Calculated properties

1. BaBe2P2 (space group I4/mmm), temperature: 600, doping: 20: r2SCAN meta-GGA electron m*_cond at n = 10²⁰ cm⁻³ and 600 K 0.50 mₑ, Fermi surface complexity factor at 600 K for an electron concentration of 10²⁰ cm⁻³ 2.1, n-type PF_max (best axis, 600 K, τ = 10 fs) 24.4 μW/(cm K²), inertial (conductivity) effective mass at 600 K with 10²⁰ holes/cm³ 0.69 mₑ, p-type Fermi surface complexity factor Nv*K* at 10²⁰ cm⁻³ and 600 K 2.0, p-type PF_max (best axis, 600 K, τ = 10 fs) 45.5 μW/(cm K²)
2. RbPbSb (space group Imm2), temperature: 600, doping: 20: r2SCAN meta-GGA electron m*_cond at n = 10²⁰ cm⁻³ and 600 K 0.48 mₑ, Fermi surface complexity factor at 600 K for an electron concentration of 10²⁰ cm⁻³ 10.9, n-type PF_max (best axis, 600 K, τ = 10 fs) 154.3 μW/(cm K²), inertial (conductivity) effective mass at 600 K with 10²⁰ holes/cm³ 0.25 mₑ, p-type Fermi surface complexity factor Nv*K* at 10²⁰ cm⁻³ and 600 K 8.8, p-type PF_max (best axis, 600 K, τ = 10 fs) 153.1 μW/(cm K²)
3. As2TeSe2 (space group R-3m), temperature: 600, doping: 20: r2SCAN with spin-orbit coupling electron m*_cond at n = 10²⁰ cm⁻³ and 600 K 0.17 mₑ, (S²σ)_max for electron doping (CRTA, τ = 10 fs, T = 600 K) 67.1 μW/(cm K²), n-type PF_max (best axis, 600 K, τ = 10 fs) 85.1 μW/(cm K²), inertial (conductivity) effective mass at 600 K with 10²⁰ holes/cm³ 0.22 mₑ, maximum p-type power factor at 600 K (τ = 10 fs) 47.0 μW/(cm K²), p-type PF_max (best axis, 600 K, τ = 10 fs) 53.4 μW/(cm K²)
4. As2Te2S (space group R-3m), temperature: 600, doping: 20: r2SCAN with spin-orbit coupling electron m*_cond at n = 10²⁰ cm⁻³ and 600 K 0.29 mₑ, inertial (conductivity) effective mass at 600 K with 10²⁰ holes/cm³ 0.34 mₑ, maximum p-type power factor at 600 K (τ = 10 fs) 60.5 μW/(cm K²), p-type PF_max (best axis, 600 K, τ = 10 fs) 72.1 μW/(cm K²)